formula & method & shortest distance to an W atom at the most stable adsorption site [angstrom] & elevation above the unadsorbed surface's outermost atom at the energetically lowest site [angstrom] & Bader charge at the most stable site [e] & unsigned Hirshfeld spin moment of the adatom in its ground-state adsorption site [Bohr magnetons] \\
\hline
zinc adatom on tungsten (110) & r2SCAN+rVV10 & 2.57 & 1.96 & -0.05 & 0.00 \\